Simulation summary

Y4Ga3 (P4/mmm), element: Li by derived from the filling of voids (a learned potential's choice of filling) -> theoretical specific capacity for lithium insertion 47 mAh/g
Ni4CoO8 (C2/m) by r2SCAN+U -> theoretical specific capacity for lithium insertion 63 mAh/g, mean potential for lithium intercalation 3.95 V
NiVF8 (Pc, no. 7), element: Li by derived from the filling of voids (a learned potential's choice of filling) -> theoretical specific capacity for lithium insertion 100 mAh/g
Cu(AsF6)F (Imma, no. 74) by derived from the filling of voids (a learned potential's choice of filling) -> theoretical specific capacity for lithium insertion 49 mAh/g